First-principles data

r²SCAN on HSE06 geometries predicts that B on Si's site next to C on Si's site in β-Si3N4 (P63/m) (charge +1, spin 1, about Cs symmetry, nucleus: N with 3 Si at 1.73 to 1.75 Å, 2.79 Å from the atom with the most spin, mean of 2 alike) has a ¹⁴N quadrupole coupling constant e²qQ/h of -1.90 MHz and a net unpaired spin inside the atomic Voronoi polyhedron of 0.060 electrons.

ωB97M-V/SMD//B3LYP-D4 gives the aqueous cleavage of the Si-O bond of Si(OH)2-O in the ring Si(OH)2O(SiH2O)3 (a cluster model of SiO2) by H3PO4 (microsolvated by 3 extra waters, 1 mol/L etchant, associative route) (remark: this method missed its lab check) a ΔE‡_elec(gas) contribution to ΔG‡ (25 °C) of -32.6 kJ mol⁻¹, a continuum solvation contribution to ΔG‡ at 25 °C of 30.3 kJ mol⁻¹, a zero-point correction to the Gibbs free energy barrier at 25 °C of 7.9 kJ mol⁻¹, a thermal enthalpy correction to ΔG‡ (excluding ZPE) at 25 °C of -5.9 kJ mol⁻¹ and a ΔG‡ − ΔH‡ at 25 °C (entropic term, −TΔS‡) of 72.9 kJ mol⁻¹.

transition-state theory on optB88-vdW//r²SCAN+rVV10 (no better than guessing on published processes) predicts that the initial uptake of tricarbonyl(trimethylenemethane)ruthenium after the inhibitor bis(dimethylamino)dimethylsilane (100 Pa; a layer with a one-molecule gap in each cell wherever it stays) on adsorbate-free Ru(0001) versus β-phase Si3N4(0001) with coverages of 6.0 OH nm⁻² and 6.0 NH nm⁻² (10 Pa precursor partial pressure) (remark: r2SCAN+rVV10 missed its lab check on sticking probabilities; first steps on ideal surfaces, not a film's selectivity; the slab has a lower form; this approach missed its lab check on selectivity; uptake on Ru(0001) may be too high) has a log10 of the uptake rate on Ru(0001) over that on hydroxylated Si3N4 at 150 °C of 11.4 and a log10 of the uptake rate on Ru(0001) over that on hydroxylated Si3N4 at 350 °C of 10.1.

r²SCAN+rVV10 predicts that a short-circuited IrAl(110)/wurtzite AlN(0001)/IrAl(110) capacitor (8 cation planes thick, CsCl-type IrAl strained to fit the film, abrupt single-domain model, polarized from bottom to top, with one N moved from the film's outermost layer into the electrode at the bottom interface, one per 83 Å², neutral cell, planes counted from the interface that the polarization points away from) (remark: not checked against measurements; the electrode is strained by up to 5.8%; an electrode reconstructed) has a Fermi-level-referenced band shift from the defect at cation plane 7 of -0.01 eV and a Fermi-level-referenced band shift from the defect at cation plane 8 of 0.01 eV.

ωB97X-D3(BJ) gives gaseous BHI2⁻ (doublet, anion of: diiodoborane) a Hirshfeld charge of the boron atom of -0.23 e, a Hirshfeld charge of the hydrogen atom of -0.12 e, a Hirshfeld (stockholder) charge of each I atom of -0.33 e, an integrated spin density on the B atom (Hirshfeld partitioning) of 0.69, an integrated spin density on the H atom (Hirshfeld partitioning) of 0.05 and a Hirshfeld spin population per I atom of 0.13.

ωB97X-D3(BJ) predicts that the reactant complex of the gas-phase oxidative addition Ir(acac)(CO) + NH3 → IrH(acac)(NH2)(CO) (singlet; acac: acetylacetonate) has an interatomic distance R(N-H) for the bond cleaved during the reaction of 1.02 Å, a N–H Mayer BO (bond cleaved in the reaction) of 0.96, an iridium–nitrogen distance for the bond that the reaction forms of 2.08 Å, a Mayer bond index of the Ir-N bond that the reaction creates of 0.63, an iridium–hydrogen distance for the bond that the reaction forms of 2.55 Å and a Mayer bond index of the Ir-H bond that the reaction creates of 0.00.

RPBE predicts that Si_2O≡Si dangling bond near the interface in Si(001)/SiO2/Hf0.5Zr0.5O2 (0.5 Å into the Si from interface 4, the lower (001) face of Si against SiO2, total charge 0, reaction: Si• + H2 → Si-H + H) (remark: one path at one site in one model; the released atom ends up bonded, not free; the same calculation in HSE06 missed its lab check) has an Ea,fwd of 1.14 eV, an activation energy of the reverse reaction of 1.26 eV and a total-energy change from initial to final state of -0.12 eV.

optB88-vdW//rev-vdW-DF2 gives the reaction Mo((CH3)3CN)2(N(CH3)2)2(g) + 5 chd(g) → Mo(s) + 5 cyclo[CH2CH2CH2CH2CHCH](g) + 2 CH3C(CH2)CH3(g) + 4 HCN(g) (chd: 1,3-cyclohexadiene) (remark: this method missed its lab check, putting depositions too far uphill) an electronic energy of reaction of 2.35 eV, a Gibbs free energy of reaction at 200 °C and 1 bar partial pressure of each gas of -1.49 eV, a Gibbs free energy of reaction at 300 °C and 1 bar partial pressure of each gas of -2.23 eV and a Gibbs free energy of reaction at 400 °C and 1 bar partial pressure of each gas of -2.95 eV.

r²SCAN + transition-state theory with r²SCAN vibrations gives NiSi (Pnma) (0.2 at.% excess Si) (remark: this method missed its lab check on diffusion in compounds; a lower path may exist) an Arrhenius activation energy of the a-axis net-transport diffusion coefficient (not the tracer one) of Si at 300 °C of 2.22 eV, a log10 of the mass-transport (non-tracer) diffusion coefficient of Si along the a axis in cm²/s at 100 °C of -35.0, a log10 of the mass-transport (non-tracer) diffusion coefficient of Si along the a axis in cm²/s at 300 °C of -24.4, a log10 of the mass-transport (non-tracer) diffusion coefficient of Si along the a axis in cm²/s at 400 °C of -21.5, a pre-exponential factor of the net-transport (not tracer) diffusion coefficient of Si along a of 2e-05 cm²/s and an activation volume of the non-tracer, net-transport diffusivity of Si in the [100] direction of 0.41 atomic volumes.

HSE06 on r²SCAN geometries gives an H atom (neighbours Zn at 1.76 Å (which has 3 O), In at 1.79 Å (4 O); nearest O at 2.65 and 2.90 Å) at an O vacancy holding one H (charge -1; as H on metal; the missing O was bonded to 2 In and 2 Zn; nearest metals Zn at 1.9 Å, In at 1.9 Å, Zn at 2.3 Å, In at 2.6 Å and Zn at 3.7 Å) in amorphous In-Ga-Zn oxide (In:Ga:Zn = 2:1:3) (remark: such values missed their lab check, which had only other elements; a learned potential made the glass; it may ionize in a larger cell; metals trap two of the electrons, and in HSE06 such forms are almost never as stable as charge +1) a ²H quadrupole coupling C_Q (eQV_zz/h) of 0.066 MHz and an electric-field-gradient (EFG) asymmetry η of 0.28.

PBEsol on r²SCAN geometries gives vacancy-mediated Co diffusion in RuTi (#221) (on the Ru sublattice, in a pair with one Ru vacancy) (remark: the same calculation in r2SCAN missed its lab check; an upper bound) an activation energy of diffusion at a fixed vacancy concentration of 4.02 eV.

r²SCAN+rVV10 predicts that the reaction Si-N + CH3OH → Si-OCH3 + H-N of one molecule with one Si-N bond in amorphous Si36N22C28H54 (SiCN:H, [H] = 39 at.%) (at one 1.77 Å bond picked for a low transition state, with the attacked Si bonded to 2 N and 2 C, and the leaving N to 1 H and 2 Si at angles of 116° and 118° to the bond, at the transition state) (remark: the glass is a bond-switching model; the attacked bond doesn't fully break) has a Bader effective charge of the Si being attacked of 2.89 e, an atoms-in-molecules (AIM) net charge of the leaving nitrogen of -1.83 e, a q_Bader(O of the molecule) of -1.29 e and an atoms-in-molecules (AIM) net charge of the transferred hydrogen of 0.58 e.

r²SCAN+rVV10 gives the reaction SbH3(g) → SbH2* + H* (dissociative adsorption) at facing atoms of two dimer rows (bare Si and bare Si) on bare Si(001) slab with 2×1 surface periodicity (calculated in a cell of 2.36 square nanometers) (remark: not checked against measurements; a state with two lone dangling bonds may have a lower, spin-polarized form) a reaction energy ΔEr with respect to the isolated reactants of -2.49 eV.

ωB97M(2)//PBE0-D3(BJ) predicts that the gas-phase reaction Cr(CO)5(CNMe) → Cr(CO)4(CNMe) + CO (CNMe: methyl isocyanide) (remark: this method missed its lab check) has a bond strength as the dissociation enthalpy at T = 298 K of 185.0 kJ mol⁻¹.

LAK + Boltzmann transport with a constant mean free path predicts that Nb4N5 (#87) (relaxed using the r2SCAN functional) (remark: the same calculation in r2SCAN missed its lab check; so anisotropic that a polycrystal's value can lie far from the mean) has an apparent carrier concentration from the magnitude of the mean Hall coefficient at 295 K of 1.09 ×10²² cm⁻³.

ωB97M-V//r²SCAN+rVV10 gives the reaction AlMe2(OiPr) → AlC5H13O(H)* (in which the surface's O-H bond parts, with what it took from the surface in brackets; AlMe2(OiPr) = isopropoxodimethylaluminium) on amorphous Al2O3 surface bearing 7.2 OH groups per nm² (cell footprint 1.11 nm²) (remark: not checked against measurements; one patch of a glass that a learned potential made; the slab has a lower form) a reaction energy from the separated reactants to the adsorbed products of -2.56 eV.

DD-r²SCAN predicts that a vacancy of B in BN (F-43m) (in its lowest form at each charge) (remark: not checked against measurements) has a (0/−) CTL above the VBM of 2.68 eV, a ∂(ε(0/-1) − E_VBM)/∂P of 3 meV/GPa and a rate of change with pressure of EC − ET for the (0/-1) level of 1 meV/GPa.

rev-vdW-DF2//r²SCAN+rVV10 gives the reaction Ti* + 4 F* + 3 HCl(g) → Ti vacancy + TiFCl3(g) + 3 HF(g) at a top Ti atom (originally bonded to 4 O and 2 F) on fluorinated anatase TiO2(101) (10.3 F nm⁻²) (simulation cell with a 1.16 nm² cross-section parallel to the surface) (remark: r2SCAN+rVV10 missed its lab check on which materials etch) an overall reaction energy per removed atom of 3.56 eV.

TASK on r²SCAN geometries predicts that heavily doped InAs (F-43m) with 3.12% substitution of In by Mg ([Mg] = 5.6×10²⁰ cm⁻³) (periodically repeated neutral impurity, at the pure host's r2SCAN+rVV10 lattice constants, SOC not included) (remark: not checked against measurements) has a doped-to-undoped band velocity ratio at the Fermi surface, corrected for supercell band folding of 0.97, a spectral weight of the unfolded band at the Fermi surface of 99 %, a Mg contribution to the band at the Fermi level of 0.3 % and a band weight on replaced host atom (undoped, at FS) of 0.8 %.

r²SCAN ΔSCF on r²SCAN+rVV10 geometries predicts that a surface Ru atom (bonded to H, 6 Al and 4 Ru, and to C of the adsorbate; 0.1 Å above the adsorbate-free surface's top heavy atom) beside intact adsorbed C2H4 on clean RuAl(110) (adsorbate coverage of 1.00 per nm²) (remark: its lab check passed, but had no case like this; its calibration, in a metal, may not carry over) has a Ru 3d5/2 binding energy (referenced to the Fermi level, calibrated to one measured line) of 278.70 eV.

scalar-relativistic r²SCAN gives a single gas-phase pair of neutral Zr and Ag atoms (lowest state found, impact parameter b = 0, vs. Ecm) (remark: not checked against measurements; r2SCAN's free Zr atom has a configuration that isn't the lowest in CCSD(T)) an apsis of the collision at 1 eV of 2.028 Å, an apsis of the collision at 3 eV of 1.900 Å, an apsis of the collision at 10 eV of 1.676 Å, an apsis of the collision at 30 eV of 1.429 Å and an apsis of the collision at 100 eV of 1.153 Å.

HSE06 ΔSCF on r²SCAN+rVV10 geometries gives a C atom (in C4H12NOSi; bonded to 3 H and N; one of 2 alike) of the adsorbed product of the step O-SiMe2(NMe2)* + N2O → O-SiMe(NMe2)(OMe)* + N2 (earlier: SiMe2(NMe2)2 binds at O-H and loses NMe2 as HNMe2) on (101) surface of α-cristobalite SiO2 with a single-silanol density of 4.9 nm⁻² (adsorbate coverage of 0.61 per nm²) (remark: not checked against measurements; the product may have lower forms) a ΔBE(C 1s) relative to C bonded to 3 H and 1 N in Me2Si(NMe2)2(g) of 0.37 eV.

rev-vdW-DF2 predicts that the CH2CCH2* → CH2CCH* + H* step on the Si-terminated RhSi(011) slab (MnP prototype, axes b < a < c) has a d(C–H) at the transition state for the bond being cleaved of 1.74 Å, an abs(ν_imag) at the TS, rigid slab of 667 cm⁻¹, a q_Bader(ads) at the TS of -1.36 e and a zero-point energy contribution to the forward activation barrier of -0.15 eV.

RPBE ΔSCF on r²SCAN+rVV10 geometries predicts that a Zn atom (in CH3Zn; bonded to C, and to 3 Ir of the surface) of reacted ZnMe2 (split into CH3Zn (on Ir) and CH3 (on Ir)) on Ir(111) (clean surface) (adsorbate coverage of 0.98 per nm²) (remark: not checked against measurements; other products may be lower) has a core-level Zn 2p3/2 binding-energy shift (relative to Zn bonded to 2 C in gaseous ZnMe2, after adding the adsorbate-free surface's work function) of -2.42 eV.